Simulation summary

Compound	System	Theory	Remark	Favoured charge state with the Fermi energy at the 4H-SiC VBM [e]	Most stable charge state when E$_{F}$ lies at the CBM of 4H-SiC [e]
interstitial H near the interface of nitrided SiO2 on 4H-SiC(11-20)	1.5 Å into the 4H-SiC from interface 2, bonded to 1 N at charge +1, bonded to 2 Si at charge -1	TASK	one site in one model; shallow levels aren't counted; its depth differs with its charge	1	-1